DFT results

| compound | symmetry | theory | remark | result |
|---|---|---|---|---|
| GaSr3P3 | #64 | r2SCAN+SOC | The undoped crystal's own electrons and holes change the coefficient by 10 μV/K or more up to 10¹⁸ per cm³ at 900 K, and the second set's often at heavier doping and lower temperature too. Those values hang on the gap, and on giving electrons and holes the same relaxation time. r2SCAN usually makes a gap too narrow. HSE06 gives these bands a gap of 1.37 eV | undoped carriers of each sign (600 K) 3.4e+15 per cm³; undoped carriers of each sign (900 K) 2.1e+17 per cm³ |
| chalcopyrite In0.5Ga0.5Sb | - | r2SCAN+SOC | The undoped crystal's own electrons and holes change the coefficient by 10 μV/K or more up to 10¹⁸ per cm³ at 300 K, up to 10¹⁹ at 600 K and up to 10¹⁹ at 900 K, and the second set's often at heavier doping and lower temperature too. Those values, of which some even have their sign reversed, hang on the gap, and on giving electrons and holes the same relaxation time. r2SCAN usually makes a gap too narrow. HSE06 gives these bands a gap of 0.39 eV | undoped carriers of each sign (300 K) 9.7e+16 per cm³; undoped carriers of each sign (600 K) 7e+17 per cm³; undoped carriers of each sign (900 K) 3e+18 per cm³ |
| Cd8Te7Se | F-43m | r2SCAN+SOC | The undoped crystal's own electrons and holes change the coefficient by 10 μV/K or more up to 10¹⁸ per cm³ at 900 K, and the second set's often at heavier doping and lower temperature too. Those values hang on the gap, and on giving electrons and holes the same relaxation time. r2SCAN usually makes a gap too narrow. HSE06 gives these bands a gap of 1.12 eV | undoped carriers of each sign (600 K) 6.6e+15 per cm³; undoped carriers of each sign (900 K) 1.6e+17 per cm³ |
| PtCa2O4 | #55 | r2SCAN+SOC | The undoped crystal's own electrons and holes change the coefficient by 10 μV/K or more up to 10¹⁸ per cm³ at 900 K, and the second set's often at heavier doping and lower temperature too. Those values hang on the gap, and on giving electrons and holes the same relaxation time. r2SCAN usually makes a gap too narrow. HSE06 gives these bands a gap of 2.85 eV | undoped carriers of each sign (900 K) 8.6e+16 per cm³ |
| NbSe2Br2 | #2 | HSE06+SOC | - | undoped carriers of each sign (900 K) 4.9e+15 per cm³ |
| La3MoN5 | I4/mcm | HSE06+SOC | - | undoped carriers of each sign (900 K) 3.8e+16 per cm³ |
| WC-type molybdenum monocarbide | - | HSE06+SOC | - | undoped carriers of each sign (300 K) 3e+21 per cm³; undoped carriers of each sign (600 K) 3e+21 per cm³; undoped carriers of each sign (900 K) 3.1e+21 per cm³ |
| TiKPSe5 | #12 | r2SCAN+SOC | The undoped crystal's own electrons and holes change the coefficient by 10 μV/K or more up to 10¹⁹ per cm³ at 900 K, and the second set's often at heavier doping and lower temperature too. Those values hang on the gap, and on giving electrons and holes the same relaxation time. r2SCAN usually makes a gap too narrow. HSE06 gives these bands a gap of 1.63 eV | undoped carriers of each sign (600 K) 1.8e+16 per cm³; undoped carriers of each sign (900 K) 9.8e+17 per cm³ |
| MgCu2SiTeSe3 | #8 | HSE06+SOC | - | undoped carriers of each sign (900 K) 8.1e+14 per cm³ |
| Sb2Se2S | R-3m | HSE06+SOC | - | undoped carriers of each sign (300 K) 3.4e+16 per cm³; undoped carriers of each sign (600 K) 7.5e+17 per cm³; undoped carriers of each sign (900 K) 3.5e+18 per cm³ |
| Sn2ZrSe4 | #55 | r2SCAN+SOC | The undoped crystal's own electrons and holes change the coefficient by 10 μV/K or more up to 10¹⁸ per cm³ at 600 K and up to 10¹⁹ at 900 K, and the second set's often at heavier doping and lower temperature too. Those values hang on the gap, and on giving electrons and holes the same relaxation time. r2SCAN usually makes a gap too narrow. HSE06 gives these bands a gap of 0.99 eV | undoped carriers of each sign (600 K) 1.7e+17 per cm³; undoped carriers of each sign (900 K) 3.1e+18 per cm³ |
| half-Heusler NiYSb | - | r2SCAN+SOC | The undoped crystal's own electrons and holes change the coefficient by 10 μV/K or more up to 10¹⁹ per cm³ at 600 K and up to 10²⁰ at 900 K, and the second set's often at heavier doping and lower temperature too. Those values hang on the gap, and on giving electrons and holes the same relaxation time. HSE06 gives these bands a gap of 0.39 eV | undoped carriers of each sign (300 K) 3.6e+16 per cm³; undoped carriers of each sign (600 K) 3.4e+18 per cm³; undoped carriers of each sign (900 K) 2.1e+19 per cm³ |
| ordered AuSe0.5S0.5 | #8 | HSE06+SOC | - | undoped carriers of each sign (300 K) 3.6e+14 per cm³; undoped carriers of each sign (600 K) 2.4e+17 per cm³; undoped carriers of each sign (900 K) 2.9e+18 per cm³ |
| ordered Hg0.4Cd0.6Se0.2S0.8 | #119 | r2SCAN+SOC | The undoped crystal's own electrons and holes change the coefficient by 10 μV/K or more up to 10¹⁸ per cm³ at 600 K and up to 10¹⁹ at 900 K, and the second set's often at heavier doping and lower temperature too. Those values, of which some even have their sign reversed, hang on the gap, and on giving electrons and holes the same relaxation time. r2SCAN usually makes a gap too narrow. HSE06 gives these bands a gap of 0.99 eV | undoped carriers of each sign (300 K) 3.5e+14 per cm³; undoped carriers of each sign (600 K) 1.5e+17 per cm³; undoped carriers of each sign (900 K) 1.4e+18 per cm³ |
| emplectite (CuBiS2) | - | HSE06+SOC | - | undoped carriers of each sign (600 K) 7.1e+15 per cm³; undoped carriers of each sign (900 K) 4.8e+17 per cm³ |
| CaGeSe2 | #6 | HSE06+SOC | - | undoped carriers of each sign (600 K) 6.9e+14 per cm³; undoped carriers of each sign (900 K) 4.6e+16 per cm³ |
| ytterbium(II) iodide (YbI2) | #164 | r2SCAN+SOC | The undoped crystal's own electrons and holes change the coefficient by 10 μV/K or more up to 10¹⁹ per cm³ at 300 K, up to 10²¹ at 600 K and up to 10²¹ at 900 K, and the second set's often at heavier doping and lower temperature too. Those values, of which some even have their sign reversed, hang on the gap, and on giving electrons and holes the same relaxation time. r2SCAN usually makes a gap too narrow. HSE06 gives these bands a gap of 2.43 eV; The holes are so heavy that they may hop rather than move in bands, which the calculation assumes | undoped carriers of each sign (300 K) 4.3e+17 per cm³; undoped carriers of each sign (600 K) 4.6e+19 per cm³; undoped carriers of each sign (900 K) 2.5e+20 per cm³ |
| Ga2BaH2 | #164 | r2SCAN+SOC | The undoped crystal's own electrons and holes change the coefficient by 10 μV/K or more up to 10²⁰ per cm³ at 300 K, up to 10²⁰ at 600 K and up to 10²⁰ at 900 K, and the second set's often at heavier doping and lower temperature too. Those values, of which some even have their sign reversed, hang on the overlap, and on giving electrons and holes the same relaxation time. r2SCAN can close a real gap. HSE06 gives these bands no gap | undoped carriers of each sign (300 K) 1.2e+20 per cm³; undoped carriers of each sign (600 K) 1.3e+20 per cm³; undoped carriers of each sign (900 K) 1.6e+20 per cm³ |
| CaPtSi3 | I4mm | r2SCAN+SOC | The undoped crystal's own electrons and holes change the coefficient by 10 μV/K or more up to 10²¹ per cm³ at 300 K, up to 10²¹ at 600 K and up to 10²¹ at 900 K, and the second set's often at heavier doping and lower temperature too. Those values, of which some even have their sign reversed, hang on the overlap, and on giving electrons and holes the same relaxation time | undoped carriers of each sign (300 K) 3.6e+21 per cm³; undoped carriers of each sign (600 K) 3.7e+21 per cm³; undoped carriers of each sign (900 K) 3.7e+21 per cm³ |
| Ag2BaGeTe3S | #1 | HSE06+SOC | - | undoped carriers of each sign (300 K) 3e+13 per cm³; undoped carriers of each sign (600 K) 4.5e+16 per cm³; undoped carriers of each sign (900 K) 7e+17 per cm³ |
| BeCdSi2P4 | I-4 | r2SCAN+SOC | - | undoped carriers of each sign (900 K) 7e+15 per cm³ |
| SnMgTm | #139 | DFT-HSE06 | - | undoped carriers of each sign (300 K) 2.2e+21 per cm³; undoped carriers of each sign (600 K) 2.2e+21 per cm³; undoped carriers of each sign (900 K) 2.2e+21 per cm³ |
| In3AsTeSe2 | #8 | HSE06+SOC | - | undoped carriers of each sign (600 K) 4.1e+14 per cm³; undoped carriers of each sign (900 K) 3.1e+16 per cm³ |
| Cu2BeSnSe4 | I-4 | r2SCAN+SOC | The undoped crystal's own electrons and holes change the coefficient by 10 μV/K or more up to 10¹⁸ per cm³ at 600 K and up to 10¹⁹ at 900 K, and the second set's often at heavier doping and lower temperature too. Those values, of which some even have their sign reversed, hang on the gap, and on giving electrons and holes the same relaxation time. r2SCAN usually makes a gap too narrow. HSE06 gives these bands a gap of 1.12 eV | undoped carriers of each sign (300 K) 1.1e+15 per cm³; undoped carriers of each sign (600 K) 4.2e+17 per cm³; undoped carriers of each sign (900 K) 5e+18 per cm³ |